crystal & case & method & remark & result \\
\hline
free-standing (-111) slab of monoclinic (P21/c) Hf0.5Zr0.5O2 with 6 cation layers & plane-by-plane Hf–Zr alternation, no passivation, Mg_Hf ×1 and V_O ×1 per 44 Å², dopants in the outermost cation plane & r2SCAN on r2SCAN+rVV10 geometries & the same calculation in r2SCAN+rVV10 missed its lab check & E_seg (vs. film center, < 0 favorable) -1.665 eV per Mg \\
θ-alumina & complex formed by a N-on-O substitution and an O vacancy (N_{O}–V_{O}), ground-state configuration along the migration path & DFT (PBEsol) & a rival form or path lies close; not checked against measurements & lowest principal value of the defect elastic dipole, q = -1, Fermi energy at the valence-band maximum (expansion positive) -1.8 eV; intermediate principal value of the force dipole tensor (elastic dipole, positive for dilation of the crystal) in the -1 charge state, EF at the valence band top 1.3 eV; largest principal value of the elastic dipole tensor in charge state -1 with the Fermi level at the VBM (positive for lattice expansion) 4.8 eV \\
amorphous indium gallium zinc oxide with an atomic ratio of In:Ga:Zn = 2:1:1 & O atom (bonded to 1 In, 1 Ga and 2 Zn; 3.90 Å from the defect) at interstitial H (charge -1; as a hydroxyl; nearest metals Zn at 2.6 Å, Ga at 2.7 Å, In at 2.7 Å, In at 2.7 Å and Zn at 3.1 Å) & LAK on r2SCAN geometries & such values missed their lab check; a learned potential made the glass; it may ionize in a larger cell; metals trap two of the electrons, and in HSE06 such forms are almost never as stable as charge +1; the sign means little, as η is near 1 & C_Q (e²qQ/h) of ¹⁷O 3.33 MHz \\
N vacancy with added H near the interface of Si3N4 on the polar faces of Al0.25Ga0.75N & N-face (000-1) Al0.25Ga0.75N/a-Si3N4 interface 2, 1.4 Å into the Si3N4 & r2SCAN meta-GGA & one site in one model; the passivant doesn't stay bonded at the defect; its depth differs with its charge; the same calculation in HSE06 missed its lab check & +2/0 CTL relative to the Al0.25Ga0.75N VBM 2.24 eV \\
3C-SiC:Se (F-43m, [Se] = 1.5×10²¹ cm⁻³, 3.12% of C sites) & periodically repeated neutral dopants, lattice constants fixed at the undoped r2SCAN values, no SOC & LAK on r2SCAN geometries & not checked against measurements & height of the Fermi level above the conduction band bottom for rigid-band doping of the pure crystal to the same free-electron density 0.940 eV; density of states at the Fermi energy for a rigid-band model of the pristine host with equal electron density 5.6e+21 per eV per cm³ \\
amorphous indium gallium zinc oxide with an atomic ratio of In:Ga:Zn = 3:2:1 & O atom (of those within 4 Å) whose 1s level changes most at an O vacancy holding one H (charge -1; with two electrons trapped on metals) & HSE06 ΔSCF on r2SCAN geometries & not checked against measurements; a learned potential made the glass; without the cell's charged background, about 0.2 eV higher per unit of positive charge; most sites may ionize in a larger cell; some sites include a lasting rearrangement of the glass; most sites are probably less stable than at charge +1 & O 1s XPS binding-energy shift from the element's mean in the defect-free film (32-site average) -0.33 eV; O 1s binding energy minus its mean over O atoms in the defect-free film, lowest of 32 sites -1.07 eV; Eb(O 1s, highest of 32 sites) − Eb(O 1s, defect-free film mean) 0.79 eV; mean core-level binding-energy shift ΔEB of O 1s (8 sites bonded to 2 In and 1 Ga, zero at the O average of the defect-free film) -0.42 eV; ΔEB(O 1s) relative to the O average in the defect-free film (mean of the 3 sites coordinated to 2 In, 1 Ga and 1 Zn) 0.12 eV; average O 1s binding energy shift of the 4 O atoms coordinated by 3 In, with respect to the O average in the defect-free film -0.90 eV \\
amorphous InZnO_x (In/Zn = 1/5) & Zn atom (bonded to 4 O; 3.22 Å from the defect) at an O vacancy with one H 2.6 Å away (charge +1; as H on metal; the missing O was bonded to 1 In and 3 Zn; the metals nearest to the vacant site are Zn at 2.4 Å, Zn at 2.6 Å, Zn at 2.7 Å, In at 2.9 Å and Zn at 3.1 Å) & HSE06 on r2SCAN geometries & such values missed their lab check; a learned potential made the glass; includes a lasting rearrangement of the glass & ⁶⁷Zn quadrupole coupling constant (C_Q) -12.0 MHz \\
C on N's site with added H near the interface of Al2O3 on GaN(0001) & d = 1.5 Å into GaN, interface 1: Ga-polar GaN(0001)/Al2O3 & HSE06 hybrid DFT & one site in one model; its depth differs with its charge & net magnetic moment (spin only) in charge state 0 0.00 μB \\